With r2SCAN+rVV10//rev-vdW-DF2, we obtain for the reaction Rh(acac)3(g) + 3/2 CH3OH(g) → Rh(s) + 3 Hacac(g) + 3/2 HCHO(g) (Hacac: acetylacetone (enol), acac: acetylacetonate) (remark: this method missed its lab check, putting depositions too far uphill) a ΔE_rxn (electronic) of 1.43 eV, a Gibbs free energy change at 200 °C for gaseous reactants and products each at 1 bar of -0.58 eV, a Gibbs free energy change at 300 °C for gaseous reactants and products each at 1 bar of -0.93 eV and a Gibbs free energy change at 400 °C for gaseous reactants and products each at 1 bar of -1.28 eV. With r2SCAN ΔSCF, we obtain for an In atom (with a share of the trapped electrons; neighbours O at 2.11, 2.15 and 2.17 Å; nearest metal Ga at 2.61 Å; 3.44 Å from the defect) at an O vacancy holding one H (charge -1; as H on metal; the missing O was bonded to 2 Ga and 1 Zn; nearest metals Ga at 1.7 Å, Ga at 1.8 Å, Zn at 3.1 Å, Zn at 3.3 Å and In at 3.4 Å) in amorphous InGaZnO4 of low density (5.24 g/cm³) (remark: not checked against measurements; a learned potential made the glass; metals trap two of the electrons, and in HSE06 such forms are almost never as stable as charge +1; without the cell's charged background, about 0.2 eV higher per unit of positive charge) an indium 3d core-level binding energy minus its mean value in the film without defects of -0.06 eV. With DFT (PBEsol), we obtain for rock salt-type Al0.67Sc0.33N:Y (16.7% of cations) (fully relaxed, single Al24Sc16Y8N48 SQS) (remark: not checked against measurements) an a of 4.372 Å. Calculations on CF3 adsorbed on Ru(0001) with rev-vdW-DF2 yield a shortest C–Ru bond length between adsorbate and surface of 2.10 Å and a longest fluorine-carbon bond length in the adsorbate of 1.46 Å.